Q: What does r2SCAN+rVV10 give for coherently strained Ir on Ta(100) (2 monolayers)?
A: The workfunction is 4.81 eV, the nearest-neighbor distance from the first layer to substrate Ta is 2.74 angstrom, the net atomic charge from Bader analysis, per first-layer atom is -0.71 e, the abs(μ_spin) per atom (Hirshfeld, top layer) is 0.00 Bohr magnetons and the d-band center (ε_d) of the topmost layer relative to E_F is -2.03 eV.

Q: What does RPBE//r2SCAN+rVV10 give for the clean Al(110) surface after uptake of 6.7 O atoms/nm² (0.90 nm² cell) (remark: a rebuilt layer, which a real surface needn't reach; r2SCAN+rVV10 missed its lab check on level shifts)?
A: The surface work function is 4.37 eV and the change in work function from the unmodified surface is 0.35 eV.

Q: What does rev-vdW-DF2 give for OH/Mo(321) (1.11 nm² cell)?
A: The electron work function at a surface coverage of 12.6 nm⁻² is 2.81 eV, the adsorbate Bader charge, averaged over the adlayer, at 12.6 adsorbates/nm² is -0.61 e, the electron work function at a surface coverage of 14.4 nm⁻² is 2.83 eV and the adsorbate Bader charge, averaged over the adlayer, at 14.4 adsorbates/nm² is -0.60 e.

Task: estimate the r2SCAN result for a freestanding 1.22 nm thick membrane with (11-20) surface orientation, made of Ru (P6_3/mmc) (9 atomic layers) (remark: this method missed its lab check on elements' work functions; magnetic here, unlike the bulk, perhaps spuriously).
Answer: WF 4.32 eV

Q: What does r2SCAN give for a freestanding 0.46 nm thick membrane with (111) surface orientation, made of AlTi (P4/mmm) (indices of the four-atom cell, 2 atomic layers) (remark: this method missed its lab check on elements' work functions; magnetic here, unlike the bulk, perhaps spuriously)?
A: The WF is 4.22 eV.

Task: estimate the r2SCAN result for a freestanding 0.62 nm thick membrane with (110) surface orientation, made of RuSi (Pm-3m) (3 atomic layers) (remark: this method missed its lab check on elements' work functions).
Answer: WF 4.87 eV

Task: estimate the PBEsol on rescaled r2SCAN geometries result for a freestanding 1.31 nm thick membrane with (100) surface orientation, made of CoSi (P2_13) (24 atomic layers, both faces Co/Si-terminated and cut 0.87 Å above the next Co/Si layer) (remark: this method missed its lab check on elements' work functions).
Answer: WF 4.61 eV

Task: estimate the rev-vdW-DF2 result for an adlayer of atomic C on Al/Rh-terminated RhAl(110) (1.01 nm² cell) (remark: the surface itself rearranges; at best metastable in rev-vdW-DF2; lies above a mixture of thinner and denser layers in rev-vdW-DF2).
Answer: electron work function at a surface coverage of 8.9 nm⁻² 4.91 eV and adsorbate Bader charge, averaged over the adlayer, at 8.9 adsorbates/nm² -1.30 e

Q: What does r2SCAN+rVV10 give for one Al atom on free-standing nanoporous graphene with a pore made by removing one carbon hexagon, its 6 rim atoms replaced by O (where it lands, in a periodic sheet of 66 atoms)?
A: The Φ (atom side) is 3.20 eV.

Q: What does rev-vdW-DF2 give for Mo/t-MoSi2(112) adlayer system with atomic Mo on the Si termination (1.24 nm² cell) (remark: the surface itself rearranges; lies above a mixture of thinner and denser layers in rev-vdW-DF2; may be far too high, as forms that rebuild the surface were set aside)?
A: The electron work function at a surface coverage of 14.5 nm⁻² is 4.26 eV and the adsorbate Bader charge, averaged over the adlayer, at 14.5 adsorbates/nm² is 0.07 e.

Task: estimate the r2SCAN+rVV10 result for coherently strained Fe on Pd(100) (2 monolayers) (remark: the slab's magnetism may be an artefact).
Answer: workfunction 4.03 eV, nearest-neighbor distance from the first layer to substrate Pd 2.60 angstrom, net atomic charge from Bader analysis, per first-layer atom 0.30 e, abs(μ_spin) per atom (Hirshfeld, top layer) 3.21 Bohr magnetons and d-band center (ε_d) of the topmost layer relative to E_F -1.54 eV

Task: estimate the r2SCAN+rVV10 result for F-covered TiN(100) at a coverage of 2.8 F atoms/nm², starting from the clean surface (0.71 nm² cell).
Answer: surface work function 4.46 eV and change in work function from the unmodified surface 1.66 eV

Q: What does rev-vdW-DF2 give for atomic O adsorbed on Si-terminated IrSi(011) (axes b < a < c) (1.57 nm² cell) (remark: the surface itself rearranges; at best metastable in rev-vdW-DF2; may be far too high, as forms that rebuild the surface were set aside)?
A: The electron work function at a surface coverage of 12.7 nm⁻² is 6.59 eV, the adsorbate Bader charge, averaged over the adlayer, at 12.7 adsorbates/nm² is -1.33 e, the electron work function at a surface coverage of 13.3 nm⁻² is 6.57 eV, the adsorbate Bader charge, averaged over the adlayer, at 13.3 adsorbates/nm² is -1.34 e, the electron work function at a surface coverage of 15.3 nm⁻² is 6.22 eV and the adsorbate Bader charge, averaged over the adlayer, at 15.3 adsorbates/nm² is -1.30 e.

Task: estimate the RPBE on rescaled r2SCAN geometries result for a freestanding 3.98 nm thick membrane with (0001) surface orientation, made of MoP (P-6m2) (25 atomic layers, both faces Mo-terminated) (remark: this method missed its lab check on elements' work functions).
Answer: WF 3.92 eV

Task: estimate the PBEsol on rescaled r2SCAN geometries result for a free-standing 1.16 nm thick (100) film of Ir (Fm-3m) (6 atomic layers, with 6.7 Cl atoms/nm² adsorbed in an ordered layer on the top face) (remark: this method missed its lab check on elements' work functions).
Answer: WF (avg. of top and bottom faces) 5.51 eV

Q: What does rev-vdW-DF2//r2SCAN+rVV10 give for initially bare Cu(110), after adsorbing 11.2 F per nm² (0.72 nm² cell) (remark: a rebuilt layer, which a real surface needn't reach; r2SCAN+rVV10 missed its lab check on level shifts)?
A: The surface work function is 6.06 eV and the change in work function from the unmodified surface is 1.33 eV.

Q: What does rev-vdW-DF2 give for a layer of CN adsorbates on the mixed Sc–Si termination of ScSi(010) (axis convention c < a < b) (1.16 nm² cell)?
A: The electron work function at a surface coverage of 5.2 nm⁻² is 5.97 eV, the adsorbate Bader charge, averaged over the adlayer, at 5.2 adsorbates/nm² is -0.78 e, the electron work function at a surface coverage of 6.9 nm⁻² is 6.42 eV and the adsorbate Bader charge, averaged over the adlayer, at 6.9 adsorbates/nm² is -0.77 e.

Q: What does RPBE//r2SCAN+rVV10 give for initially bare Pd(110), after adsorbing 4.7 Cl per nm² (0.86 nm² cell) (remark: its electronic state is in doubt; r2SCAN+rVV10 missed its lab check on level shifts; r2SCAN+rVV10's magnetism here may be an artefact)?
A: The surface work function is 5.66 eV and the change in work function from the unmodified surface is 1.11 eV.

Task: estimate the RPBE on rescaled r2SCAN geometries result for a freestanding 1.35 nm thick membrane with (110) surface orientation, made of Rh (Fm-3m) (10 atomic layers) (remark: this method missed its lab check on elements' work functions).
Answer: WF 4.52 eV

Q: What does r2SCAN give for a freestanding 1.51 nm thick membrane with (0001) surface orientation, made of Os (P6_3/mmc) (7 atomic layers) (remark: this method missed its lab check on elements' work functions)?
A: The WF is 5.38 eV.

Q: What does rev-vdW-DF2 give for CH3O/Ni(111) (0.85 nm² cell) (remark: the surface itself rearranges; at best metastable in rev-vdW-DF2; a forced packing, past saturation)?
A: The electron work function at a surface coverage of 11.8 nm⁻² is 4.03 eV and the adsorbate Bader charge, averaged over the adlayer, at 11.8 adsorbates/nm² is -0.51 e.

Q: What does rev-vdW-DF2 give for an adlayer of iPr-amd on Co/Si-terminated CoSi2(110) (1.62 nm² cell, iPr-amd: N,N'-diisopropylacetamidinate) (remark: a forced packing, past saturation)?
A: The electron work function at a surface coverage of 2.5 nm⁻² is 2.79 eV and the adsorbate Bader charge, averaged over the adlayer, at 2.5 adsorbates/nm² is -0.77 e.

Task: estimate the r2SCAN+rVV10 result for a titanium film strained to the in-plane lattice constant of bare TiC(100) (1 monolayer).
Answer: workfunction 4.09 eV, nearest-neighbor distance from the first layer to substrate C 2.04 angstrom, net atomic charge from Bader analysis, per first-layer atom 0.46 e, abs(μ_spin) per atom (Hirshfeld, top layer) 1.48 Bohr magnetons and d-band center (ε_d) of the topmost layer relative to E_F 1.36 eV

Task: estimate the rev-vdW-DF2 result for an adlayer of BH on Pt(111) (1.29 nm² cell) (remark: the surface itself rearranges; at best metastable in rev-vdW-DF2).
Answer: electron work function at a surface coverage of 21.8 nm⁻² 4.74 eV, adsorbate Bader charge, averaged over the adlayer, at 21.8 adsorbates/nm² 0.24 e, electron work function at a surface coverage of 22.5 nm⁻² 4.67 eV and adsorbate Bader charge, averaged over the adlayer, at 22.5 adsorbates/nm² 0.22 e